DFT results

InAl$_{4}$As$_{4}$Bi [R3m] | DFT (PBEsol) | ΔE$_{f}$ -0.2 eV atom⁻¹
MnCo$_{7}$ [Fm$\bar{3}$m] | TM | cell volume per atom 11 Å3/atom
lanthanum yttrium oxide [P$\bar{3}$m1] | PET-OMat-S (machine-learned potential) | cell volume per atom 15 Å3/atom
Fr$_{2}$CuAgTiSe$_{4}$ [C222] | r2SCAN meta-GGA (remark: without LO-TO splitting) | highest phonon wavenumber at q = 0 (without LO–TO splitting) 333 cm⁻¹
Ca2RhNiGe2 [P-4m2] | DFT (PBEsol) | lowest zone-center optical phonon frequency (negative if imaginary) 112.7 cm⁻¹ | phonon contribution to the basal-plane electrical resistivity at 300 K 46.81 micro-ohm cm | 300 K lattice-scattering resistivity along c 57.92 micro-ohm cm | λ$_{e}$-ph 0.574 | conduction-electron mean free path at 300 K 3.341 nm
Pb$_{4}$CdS$_{5}$ [I4/m] | BLYP (remark: doubtful) | electron effective mass 0.27 m0
hexagonal tungsten disilicide [P6$_{2}$22], -0.8% uniaxial strain along [11-20] | HSE06 hybrid DFT | computed band gap E$_{g}$ 0.4 eV; vs experimental value: WSi2 (hexagonal, P6222): band gap 0.4 eV (film, from temperature dependence of resistivity, resistivity versus temperature)
Cd2Zn5S7 [R3m] | PET-MAD-S 1.6 (machine-learned potential) | ΔE$_{f}$ -0.9 eV atom⁻¹
K$_{2}$MgZnSTe$_{2}$ [Cm] | r2SCAN meta-GGA | ΔE$_{f}$ -1.2 eV atom⁻¹
zinc silicate [I$\bar{4}$2m], at 12 GPa | r2SCAN meta-GGA | isotropic average of the lattice thermal conductivity tensor at 300 K 10.61 W/(m·K) | phonon thermal conductivity κ$_{ph}$ in the plane normal to c at 300 K 8.798 W/(m·K) | average lattice thermal conductivity of the isotopically pure crystal at 300 K 10.86 W/(m·K)
MgCd4Te5 [R3m] | r2SCAN+rVV10 | computed smallest valence-to-conduction band gap at the same k-point 1.403 eV
C$_{3}$Si$_{7}$ [I$\bar{4}$m2] | HSE06 hybrid DFT | computed band gap E$_{g}$ 0.0 eV
Zn$_{6}$Se$_{5}$S [P31m] | PET-OMat-S (machine-learned potential) | arithmetic mean of the Voigt and Reuss shear moduli 27.45 GPa | Hill-averaged Young's modulus 70.97 GPa | ω$_{max}$(Γ) of the simulation cell 278.7 cm⁻¹ | energy of mixing ΔE$_{mix}$ (reference states: ZnS and ZnSe, both in space group P63mc) 3.372 meV/atom | Hill-averaged Poisson ratio 0.293 | longitudinal sound speed in the polycrystalline material 4.363 km s⁻¹
RbKZrF$_{6}$ [P312] | TASK (remark: doubtful) | orientationally averaged effective hole mass (harmonic average) 6.240 m0
RbLiPtF$_{6}$ [P312] | r2SCAN meta-GGA | cell volume per atom 16 Å3/atom
Fe$_{3}$GaAl$_{2}$ [P4/mmm], -3.6% biaxial strain in the (001) plane | DFT (PBEsol) | strain along the (001) plane normal 4.586 %
hcp hafnium, +0.5% biaxial strain in the (10-10) plane | DFT (PBEsol) | lowest zone-center optical phonon frequency (negative if imaginary) 78.19 cm⁻¹ | λ$_{e}$-ph 0.412 | conduction-electron mean free path at 300 K 4.986 nm; vs experimental value: unstrained Hf (P63/mmc): electron–phonon coupling constant 0.34 (empirical, from tunnelling, Tc and specific heat)
Sr$_{6}$Cu$_{2}$AuBi$_{3}$ [Immm] | r2SCAN meta-GGA (remark: doubtful) | electron effective mass 0.15 m0
CdSc$_{3}$N [Pm$\bar{3}$m] | DFT (PBEsol) | cell volume per atom 17 Å3/atom
CrSi2-type niobium digermanide | DFT (PBEsol) | cell volume per atom 16 Å3/atom
A15 iron [Pm$\bar{3}$n] | MS-B86bl | electronic density of states near the Fermi level (within about 0.4 eV) 0.866 states/eV per atom | spin polarization near the Fermi level -32.49 % | maximum spin magnetic moment on a single atom 2.607 μB; vs experimental value: Fe (fcc, Fm-3m): ordered moment 0.7 μB (for Fe, metastable fcc phase)
BaAu$_{2}$SnTe$_{2}$Se$_{2}$ [C2] | r2SCAN meta-GGA | electron effective mass 0.39 m0
HfSi$_{6}$C$_{2}$Ge$_{5}$ [R3m] | HSE06 hybrid DFT | ΔE$_{f}$ 0.2 eV atom⁻¹
Ti$_{2}$VMo$_{2}$ [R$\bar{3}$m] | HSE06 hybrid DFT | lowest zone-center optical phonon frequency (negative if imaginary) 185.6 cm⁻¹
TiCo$_{3}$Ga$_{4}$ [P4/mmm] | HSE06 hybrid DFT (remark: without LO-TO splitting) | highest phonon wavenumber at q = 0 (without LO–TO splitting) 268 cm⁻¹
AlGaSe4Sr [Ama2, orthorhombic], in the BaAlGaSe4 lattice | HSE06 hybrid DFT | computed band gap E$_{g}$ 3.4 eV
Sn2GeSi5 [P3m1], -1.6% biaxial strain in the (0001) plane | WC (remark: doubtful: the average over energy may be far from the value at the Fermi level itself, and can even change the other way) | electronic density of states near the Fermi level (within about 0.2 eV) 0.110 states/eV per atom
Ta$_{2}$CrCo [Fm$\bar{3}$m] | PBEsol+DMFT | maximum dynamically screened moment of a d shell in the paramagnetic state 0.674 μB | largest unscreened (instantaneous) d-shell local moment 1.778 μB | QP mass enhancement 1.806
Pt$_{2}$RhAuZn$_{2}$ [I4/mmm] | HISS (remark: doubtful: it relaxed to a cell whose proportions differ from the given one's by over 8%) | computed band gap E$_{g}$ 0.0 eV
Ga$_{2}$AlP$_{2}$As [Imm2] | DFT (PBEsol) | cell volume per atom 21 Å3/atom
LiSnGaF$_{6}$ [P312] | HSE06 hybrid DFT | computed smallest valence-to-conduction band gap at the same k-point 5.418 eV | orientationally averaged effective hole mass (harmonic average) 1.040 m0
InGa$_{2}$AlAs$_{4}$ [R3m] | HSE06 hybrid DFT | computed smallest valence-to-conduction band gap at the same k-point 0.891 eV